Computed values

* monoclinic HfO2 (P21/c), In on Hf's site next to interstitial Li, charge 0, atom: In with 7 O at 2.14 to 2.44 Å and 1 Li at 2.36 Å, part of the defect: r²SCAN ground-state Bader charge of In 1.97 e
* NH$_2$-, OH- and NH-terminated amorphous Si$_2$N$_2$O (1.7, 3.4 and 3.4 per nm², respectively), In atom (bonded to 3 C, and to O of the surface) of intact adsorbed InMe3, surface concentration Γ = 0.85 nm⁻²: r2SCAN on r2SCAN+rVV10 geometries (remark: one small patch, and a learned potential made the glass; the surface is metastable, as it has a lower form) ground-state Bader charge of In 1.27 e, Bader charge on In in the core-hole state, including the charge of the hole 1.65 e, ΔN$_{Bader}$ of the adsorbate (core-hole state minus ground state, overestimates charge transfer) 0.12
* clean bixbyite In$_2$O$_3$(111) surface, surface In atom (bonded to 5 O, and to F of the adsorbate; 1.2 Å below the adsorbate-free surface's top heavy atom; one of 4 alike) beside reacted ClF3 (split into ClF2 (on In and O) and F (on In)), surface concentration Γ = 0.56 nm⁻²: r2SCAN on r2SCAN+rVV10 geometries (remark: other products may be lower) ground-state Bader charge of In 1.97 e, Bader charge on In in the core-hole state, including the charge of the hole 2.42 e, CLS_max − CLS_min for In 3d5/2 over like atoms (initial state) 0.35 eV